Calculated properties

| compound | symmetry | system | theory | result |
|---|---|---|---|---|
| YbC6 | P63/mmc | - | r2SCAN | elastic constant C$_{11}$ 763 GPa; elastic constant C$_{12}$ 83.9 GPa; elastic constant C$_{13}$ 51.1 GPa; elastic constant C$_{33}$ 150 GPa; elastic constant C$_{44}$ 27.8 GPa |
| LaScIrO6 | P-31c | - | r2SCAN | K/μ 2.78; longitudinal sound velocity 5.69 km s⁻¹; v$_{t}$ 2.80 km s⁻¹; average sound velocity 3.15 km s⁻¹; Debye characteristic temperature 390 K; κ$_{min}$ 1.1 W m⁻¹ K⁻¹ |
| intermetallic SrCoNi$_{2}$ | R$\bar{3}$m, No. 166 | - | r2SCAN | mean atomic volume 18.6 Å³ per atom |
| ZnC4N2H4I2 | P21/m | - | r2SCAN+rVV10 | computed band gap E$_{g}$ 1.95 eV |
| lanthanum cobalt tin carbide La$_{2}$Co$_{2}$Sn$_{2}$C | C2/m, No. 12 | 119Sn Mössbauer spectroscopy | r2SCAN | δ$_{IS}$ (Sn, rel. to CaSnO$_{3}$ or SnO$_{2}$) 1.84 mm/s; ΔE$_{Q}$(Sn) -1.37 mm/s; zz component of the Sn electric-field-gradient tensor in its principal axis system 15.2 ×10²¹ V/m²; quadrupole asymmetry parameter for tin 0.74 |
| LiMnF4 | I41md | - | r2SCAN+U | electron effective mass m$_{n}$* (density of states) 17 m0; conduction band effective density of states N$_{c}$ at 300 K 1.7e+21 per cm³; CB1–CB2 separation within the CBM spin channel 0.00 eV; energy separation to the opposite-spin conduction band minimum 1.90 eV; hole effective mass m$_{p}$* 3.9 m0; hole density-of-states effective mass 2.5 m0 |
| CsHg2Br | P21/m | - | HSE06 | computed band gap E$_{g}$ 1.40 eV |
| strontium bismuth arsenide Sr$_{6}$Bi$_{3}$As | P2$_{1}$/c, No. 14 | - | r2SCAN+rVV10 | formation energy -1.12 eV/atom |